Crystal & Symmetry & Case & Functional & Remark & Result \\
\hline
lone aluminum adatom at an A step on Al(111) whose edge has indium in every second site & - & - & transition-state theory on RPBE with r2SCAN+rVV10's prefactor & the same calculation in r2SCAN+rVV10 missed its lab check on barriers; the adatom is metastable, as it's lower once it enters or rearranges the surface; the added element's arrangement is assumed & rate per path of hopping along the step's foot (25 °C) 8.9e+07 s⁻¹; rate per path of hopping along the step's foot (100 °C) 8e+08 s⁻¹; rate per path of hopping along the step's foot (250 °C) 9.7e+09 s⁻¹; rate per path of hopping along the step's foot (400 °C) 3.9e+10 s⁻¹ \\
elemental ruthenium & #194 & Mn_Ru + N_i defect complex, 96-site supercell, pair separation 3.35 Å, 3 common host neighbors, N coordinated by 6 Ru & PBEsol on rescaled r2SCAN geometries & not checked against measurements; the functionals find different magnetic states & binding energy (positive if they attract) 0.084 eV \\
polar orthorhombic (Pca21) ZrO2 with Tm on 6.25% of the cation sites and compensating vacancies on 1.56% of the O sites & - & stress-free, one quasi-random Zr30Tm2O63 cell, uniform polarization reversal with the polar and spacer layers swapping roles & r2SCAN+rVV10 & not checked against measurements & switching barrier 33.1 meV per formula unit; energy of the reversed state relative to the start, with the dopants left in place 14.7 meV per formula unit; spontaneous polarization (half the charge switched along c) 48.1 μC/cm² \\
amorphous InGaZnO_x (In/Ga/Zn molar ratio 3/2/1) & - & O atom (bonded to 2 In and 1 Ga; 3.16 Å from the defect) at an O vacancy holding two H (charge +2; as one H on metal and a hydroxyl; the missing O was bonded to 2 In and 1 Ga; nearest metals In at 2.0 Å, In at 2.1 Å, Ga at 2.8 Å, Ga at 3.0 Å and Ga at 3.4 Å) & HSE06 on r2SCAN geometries & such values missed their lab check; a learned potential made the glass & quadrupole coupling C_Q of ¹⁷O 3.86 MHz \\
anatase titanium(IV) oxide & - & Co at the Ti position, total magnetic moment 3 μB for q = 0 and 4 μB for q = -1, metastable configuration at q = 0 & HISS & the same atoms are lower as another defect; the carrier changes its orbital on the way; the host also self-traps holes; such barriers missed their lab check, and real ones can be far lower & Marcus capture barrier (hole capture at charge -1) 0.00 eV \\
O dangling bond (backed by one Ge) near the interface of GeO$_2$ on Ge(110) & - & 1.8 Å into the amorphous GeO2 from interface 1, total charge 0, reaction: O-H → bare O + H in a nearby bond & r2SCAN + transition-state theory with a kT/h prefactor & one path at one site in one model; not checked against measurements & log10 of the zero-point-corrected forward rate per second (at 125 °C) -21.2; log10 of the zero-point-corrected forward rate per second (at 400 °C) -7.0; log10 of the zero-point-corrected reverse rate per second (at 125 °C) 3.3; log10 of the zero-point-corrected reverse rate per second (at 400 °C) 7.5 \\
amorphous Al2O3 between TiN(001) electrodes with 5.2 more O per nm² & - & O atom (bonded to 3 Al at 1.87 to 1.93 Å and 1 Ti at 2.20 Å; bonded to the added Al; 2.1 Å into the amorphous Al2O3 from the electrode's outer plane) at Al on N's site (2.1 Å into the amorphous Al2O3 from the electrode's outer plane) in a stack & PBEsol ΔSCF on r2SCAN geometries & atoms' shifts narrowly missed their lab check; one small model of the interface; the stack has a lower, rebuilt form; includes a wider rearrangement of the stack; atoms move off their sites; the shift's zero is unsure by a few tenths of an eV & core-level O 1s binding-energy shift (relative to the mean line 3 to 5.5 Å from the metal in the amorphous Al2O3 without the defect) 1.12 eV; initial-state part of the O 1s shift (relative to the mean line 3 to 5.5 Å from the metal in the amorphous Al2O3 without the defect) 1.58 eV; final-state (screening) part of the O 1s shift (relative to the mean line 3 to 5.5 Å from the metal in the amorphous Al2O3 without the defect) -0.46 eV \\
zinc-blende gallium(III) antimonide & #216 & W at the Ga position, q = +1, S = 2/2, without phonon–carrier scattering, n$_{def}$ = 1×10²⁰ cm⁻³ & PBEsol (partly with r2SCAN force constants) + T-matrix and Boltzmann transport & the same calculation in r2SCAN missed its lab check on dopants that give free carriers; the defect's scattering is probably a little low; leaves out scattering by the defect's spin or reorientation; the host's gap nearly or wholly closes in this functional & lattice thermal conductivity at 200 K 19.7 W/(m K); lattice thermal conductivity at 400 K 11.3 W/(m K); lattice thermal conductivity at 600 K 7.83 W/(m K) \\